r2SCAN+rVV10 run on tetragonal Sc2Ba3O6 in I4/mmm, No. 139 finished: electron effective mass for density of states calculations = 2.05 m_e, hole DOS mass = 2.70 m_e, smallest vertical gap to the next band up among states near the conduction band edge = 2.21 eV, smallest principal value of the conduction-band effective mass tensor = 0.73 m_e, energy of the lowest opposite-spin conduction state above the conduction band minimum = 0.00 eV, splitting between the lowest and next conduction bands at the conduction band minimum = 2.30 eV
r2SCAN meta-GGA run on triclinic MoV7Sr32N32 in P1, No. 1 finished: volume per atom = 18.8 Å³ per atom